First-principles data

cubic Hf1 O8 Sr6 in Fm-3m | MACE-MPA-0 (machine-learned potential) | volume 17.7 Å^3/atom
orthorhombic Pd1 V1 in Pnma, (100) surface, 9.2 Å film | PBEsol+DMFT | maximum long-time d-shell magnetic moment in the paramagnetic phase 2.576 μB | largest instantaneous d-shell moment m_inst 3.001 μB
hexagonal In3 Rh1 Sc3 Sn2 in P-62m, (10-10) surface, 19.0 Å film | rev-vdW-DF2 | electronic DOS in a window of about ±0.2 eV centered on the Fermi energy 0.437 states/eV per atom
cubic Al1 Se8 W4 in F-43m, Cl replacing Se (4-fold site), 1 in 16 | DFT-r2SCAN (remark: doubtful: the cells may differ in a second way, such as a distortion that only some of them made, so their differences needn't come from the stated change) | electronic DOS in a window of about ±0.4 eV centered on the Fermi energy 0.401 states/eV per atom